- TiW2ZrSi4 (Pm, #6), +0.75% biaxial strain in the (001) plane: DFT-PBE density of states N(E) averaged over approximately EF ± 0.2 eV 0.665 states/eV per atom, strain energy per atom 1.573 meV per atom, mean in-plane normal stress in the tension-positive convention 2.236 GPa
- rock-salt TiN (Fm-3m): r²SCAN+rVV10 density of states N(E) averaged over approximately EF ± 0.2 eV 0.404 states/eV per atom, mean Fermi velocity ⟨vF⟩ 7.376 10⁵ m/s
- WVS4 (P-6m2): DFT-PBEsol density of states N(E) averaged over approximately EF ± 0.2 eV 0.330 states/eV per atom, spin polarization near the Fermi level -34.40 %, maximum local spin moment 0.772 μ_B
- Sn2Fe5HfGe2 (Cm, #8): DFT-PBE density of states N(E) averaged over approximately EF ± 0.2 eV 0.679 states/eV per atom, spin polarization near the Fermi level -25.91 %, maximum local spin moment 2.451 μ_B
- PtCu3 (Fm-3m, #225): WC density of states N(E) averaged over approximately EF ± 0.2 eV 0.327 states/eV per atom, mean Fermi velocity ⟨vF⟩ 7.554 10⁵ m/s
- WNbS2Se2 (P3m1, #156): GFN1-xTB (tight binding) density of states N(E) averaged over approximately EF ± 0.2 eV 0.769 states/eV per atom
- ZrTiSi4 (F222), +2.4% biaxial strain in the (001) plane, other dimensions held: DFT-PBEsol density of states N(E) averaged over approximately EF ± 0.2 eV 0.378 states/eV per atom
- cubic NbN: DFT-r2SCAN density of states N(E) averaged over approximately EF ± 0.2 eV 0.502 states/eV per atom, mean Fermi velocity ⟨vF⟩ 8.244 10⁵ m/s